First-principles data

MACE-MPA-0 (machine-learned potential) predicts that trigonal ZrSiC2 (P3m1) has an elastic constant C44 of 12.96 GPa, a Poisson's ratio (Hill average) of 0.409, a longitudinal speed of sound in a polycrystal of 6.431 km/s, a transverse speed of sound in a polycrystal of 2.528 km/s and an elastic Debye temperature of 358.8 K.